Within PBEsol, a neutral Se antisite on the S site (site 3 of 5) in a sheet of TiSn3S7Se (36-atom cell) is found to have a calculated widest band gap in the vicinity of the Fermi level of 0.436 eV and a calculated ε(lowest unoccupied) − ε(highest occupied) of 0.436 eV.
Within PBE0@PBE, C substituting for N (site 2 of 4) in GeSi2N4 (P21/m, #11) (1 in 16) (remark: doubtful) is found to have a calculated widest band gap in the vicinity of the Fermi level of 2.785 eV.